First-principles data

compound  system  theory  remark  ¹⁷O C_Q [MHz]
low-density amorphous structure of InGaZnO4 at 5.53 grams per cubic centimetre  O atom (bonded to 1 In and 2 Ga; 3.61 Å from the defect) at interstitial H (charge +1; as a hydroxyl; nearest metals Zn at 2.4 Å, Ga at 2.5 Å, Ga at 2.5 Å, In at 2.6 Å and In at 3.0 Å)  HSE06 on r2SCAN geometries  such values missed their lab check; a learned potential made the glass  6.13